DFT results

We ran TASK on oxygen vacancy near the a-HfO2/a-In3GaZn2O8 interface (5.5 Å into the amorphous HfO2 from interface 2, at a site bonded to 3 Hf) (remark: one site in one model; shallow levels aren't counted; a lower structure may be missing) and found that its stable defect charge from VBM to CBM of amorphous In3GaZn2O8 is 2 e.